formula	method	shortest interfacial Al–Ru bond, adsorbate Al to surface Ru [Å]	shortest Al_ads–Al_surf distance [Å]	shortest interfacial H–Ru bond, adsorbate H to surface Ru [Å]	d_Al–F of the adsorbed species [Å]	maximum Al–H bond distance in the adsorbate [Å]
AlH2F adsorbed on the Al/Ru-terminated RuAl(110) surface	rev-vdW-DF2	2.43	2.90	1.67	1.66	2.00